First-principles data

compound & symmetry & system & functional & depth of the impurity acceptor level above the top of the valence band [eV] \\
\hline
AlInS$_3$ & P6$_1$ & Be$_{\mathrm{Al}}$ center & r2SCAN, against HSE06's band edges & 1.06 \\